Ba3MgGe2 in Ibam, #72 | HSE06 + spin-orbit coupling | intrinsic electrical conductivity divided by the relaxation time at 300 K: 0.00020 ×10¹⁸ per Ω m s | intrinsic electrical conductivity divided by the relaxation time at 600 K: 0.061 ×10¹⁸ per Ω m s | intrinsic electrical conductivity divided by the relaxation time at 900 K: 0.52 ×10¹⁸ per Ω m s
Ag5(PO4)Te in P4/nmm, holes | r2SCAN + spin-orbit coupling (remark: The undoped crystal's own electrons and holes change the coefficient by 10 μV/K or more up to 10¹⁹ per cm³ at 900 K, and the second set's often at heavier doping and lower temperature too. Those values hang on the gap, and on giving electrons and holes the same relaxation time. r2SCAN usually makes a gap too narrow. HSE06 gives these bands a gap of 1.37 eV) | absolute Seebeck coefficient S(T = 300 K) at doping level N = 1e+18 cm⁻³: 551 μV K⁻¹ | absolute Seebeck coefficient S(T = 300 K) at doping level N = 1e+19 cm⁻³: 354 μV K⁻¹ | absolute Seebeck coefficient S(T = 300 K) at doping level N = 1e+20 cm⁻³: 172 μV K⁻¹ | absolute Seebeck coefficient S(T = 300 K) at doping level N = 1e+21 cm⁻³: 65 μV K⁻¹
oxammite ((NH4)2C2O4·H2O) | r2SCAN+rVV10 | vibrational contribution to the free energy at 50 K: 223 meV atom⁻¹ | vibrational contribution to the free energy at 100 K: 222 meV atom⁻¹ | vibrational contribution to the free energy at 200 K: 216 meV atom⁻¹ | vibrational contribution to the free energy at 298 K: 207 meV atom⁻¹ | vibrational contribution to the free energy at 600 K: 158 meV atom⁻¹ | vibrational contribution to the free energy at 1000 K: 57 meV atom⁻¹
Mg6VO8 in Fm-3m, #225 | HSE06 hybrid DFT | ε_inf: 3.27 | refractive index: 1.81 | Δn: 0.000 | normal-incidence reflectance below the band gap: 0.083 | optical polarizability: 15.2 Å³ per formula unit
magnesium metavanadate in C2/m, #12 | r2SCAN meta-GGA | highest infrared-active longitudinal optical mode frequency: 1068 cm-1
Sr3Mg6In5 in Immm, #71 | r2SCAN meta-GGA | plasma frequency: 3.4 eV | root-mean-square Fermi velocity: 0.47 ×10⁶ m/s | Allen–Dynes logarithmically averaged phonon energy: 9.9 meV | coupling-weighted RMS phonon energy: 14 meV | λ⟨ω²⟩: 110 meV² | median phonon energy weighted by α²F(ω)/ω: 9.3 meV
LaRhSi2 in Cmcm, #63 | r2SCAN meta-GGA | plasma frequency: 4.6 eV | root-mean-square Fermi velocity: 0.59 ×10⁶ m/s | Allen–Dynes logarithmically averaged phonon energy: 16 meV | coupling-weighted RMS phonon energy: 21 meV | λ⟨ω²⟩: 310 meV² | median phonon energy weighted by α²F(ω)/ω: 14 meV
CaLa2RhO6 in P21/c, #14 | r2SCAN meta-GGA | per-axis rms displacement of Ca atoms from equilibrium at 298 K: 0.071 Å | per-axis rms displacement of La atoms from equilibrium at 298 K: 0.077 Å | per-axis rms displacement of Rh atoms from equilibrium at 298 K: 0.056 Å | per-axis rms displacement of O atoms from equilibrium at 298 K: 0.090 Å